DFT results

r2SCAN+rVV10 gives a-(SiO₂)₀.₈₃(P₂O₅)₀.₀₈₈(Al₂O₃)₀.₀₈₂ (remark: a learned potential made the glass; the cells have voids) a mean Born effective charge of aluminum of 2.74 e, a mean Born effective charge of oxygen of -1.60 e, a mean Born effective charge of phosphorus of 3.48 e and a mean Born effective charge of silicon of 3.23 e.